DFT results

Q: What does r²SCAN+rVV10 with HSE06 band edges give for the orthorhombic CaNb2O6 (010)/rhombohedral Sr3P2O8 (01-12) interface?
A: The VBO (CaNb2O6 − Sr3P2O8) is -0.04 eV and the CBO (CaNb2O6 − Sr3P2O8) is -2.29 eV.

Task: estimate the r²SCAN+rVV10 with HSE06 band edges result for the tetragonal LaOBr (001)/triclinic Nb2Se9 (001) interface.
Answer: VBO (LaOBr − Nb2Se9) -1.37 eV and CBO (LaOBr − Nb2Se9) 2.16 eV

Task: estimate the r²SCAN+rVV10 with HSE06 band edges result for the SiC (110) [F-43m]/trigonal MgI2 (0001) interface.
Answer: VBO (SiC − MgI2) 0.35 eV and CBO (SiC − MgI2) -1.56 eV

Task: estimate the r²SCAN+rVV10 with HSE06 band edges result for the cubic YN (100)/orthorhombic Sr3SiO (100) interface.
Answer: VBO (YN − Sr3SiO) -1.38 eV and CBO (YN − Sr3SiO) -1.00 eV

Task: estimate the r²SCAN+rVV10 with HSE06 band edges result for the tetragonal AgGaSe2 (101)/cubic KBr (110) interface.
Answer: VBO (AgGaSe2 − KBr) 1.87 eV and CBO (AgGaSe2 − KBr) -2.26 eV

Task: estimate the r²SCAN+rVV10 with HSE06 band edges result for the orthorhombic P2O5 (100)/cubic BeTe (110) interface.
Answer: VBO (P2O5 − BeTe) -6.07 eV and CBO (P2O5 − BeTe) -0.84 eV

Q: What does r²SCAN+rVV10 with HSE06 band edges give for the cubic RuSi (110)/cubic CdTe (110) interface?
A: The VBO (RuSi − CdTe) is 1.09 eV and the CBO (RuSi − CdTe) is 0.50 eV.

Q: What does r²SCAN+rVV10 with HSE06 band edges give for the tetragonal SnO2 (100)/hexagonal AlN (10-10) interface?
A: The VBO (SnO2 − AlN) is -0.58 eV and the CBO (SnO2 − AlN) is -3.37 eV.

Q: What does HSE06 give for the cubic CuBr (110)/cubic SiGe (110) interface (remark: not checked against measurements)?
A: The VBO (CuBr − SiGe) is -0.59 eV and the CBO (CuBr − SiGe) is 0.57 eV.

Q: What does r²SCAN+rVV10 with HSE06 band edges give for Pbam PbZrO3(001) on F-43m BeTe(110)?
A: The VBO (PbZrO3 − BeTe) is -1.41 eV and the CBO (PbZrO3 − BeTe) is -0.26 eV.

Q: What does r²SCAN+rVV10 with HSE06 band edges give for the orthorhombic GeS (100)/tetragonal CuInSe2 (110) interface?
A: The VBO (GeS − CuInSe2) is -0.06 eV and the CBO (GeS − CuInSe2) is 0.88 eV.

Q: What does r²SCAN+rVV10 with HSE06 band edges give for the cubic HfO2 (110)/cubic InAs (110) interface?
A: The VBO (HfO2 − InAs) is -2.71 eV and the CBO (HfO2 − InAs) is 2.43 eV.